Computed values

- monoclinic BiSr4Cs2SbO10 (C2/m): MACE-MPA-0 (machine-learned potential) shear sound speed (polycrystalline) 2.740 km/s, Θ_D (elastic) 348.3 K